Computed values

Cs2CuBrCl6 [I4/mmm]
functional: r2SCAN
volume per atom: 30.6 Å3/atom

PtTi<sub>2</sub>Se<sub>6</sub> [No. 12], at p = 3 GPa
functional: r2SCAN+D3(BJ)
density of electronic states g(E) within roughly 0.2 eV on either side of the Fermi level: 0.114 states/eV per atom

Ca<sub>2</sub>SiS<sub>4</sub> [No. 11]
functional: PBEsol
E<sub>f</sub>: -1.55 eV/atom

Y<sub>4</sub>BSeS<sub>2</sub> [No. 74], ordering with Imma symmetry, 62% of pairs unlike
functional: HISS
remark: doubtful: it includes the strain energy of another functional's geometry
E − E(Cmmm ordering): 120.2 meV atom⁻¹

AlAu<sub>2</sub>MnV<sub>8</sub> [No. 47]
functional: PBE
calculated E<sub>g</sub> sampled on the k-grid (possibly larger than the full-zone gap, set to 0 when less than 0.1 eV): 0.00 eV

AgIr<sub>2</sub>Mg<sub>6</sub> [No. 164]
functional: MS2
density of electronic states g(E) within roughly 0.2 eV on either side of the Fermi level: 0.423 states/eV per atom

W<sub>2</sub>V<sub>6</sub>Ti<sub>3</sub>Ta [No. 166], ordering with R-3m symmetry, 38% of pairs unlike
functional: r2SCAN
calculated band-gap energy: 0.00 eV

Hf4MoSe5Te5 [P3m1]
functional: r2SCAN+rVV10
density of electronic states g(E) within roughly 0.4 eV on either side of the Fermi level: 0.334 states/eV per atom